Simulation summary

## Sc8Sn4TeSe3 (R-3m)
PET-OMat-S (machine-learned potential) results
lowest optical phonon at the zone centre (negative if imaginary): 46.16 cm⁻¹

## Ni3Cu3Sn2 (Pmmm)
r²SCAN results
lowest optical phonon at the zone centre (negative if imaginary): 97.28 cm⁻¹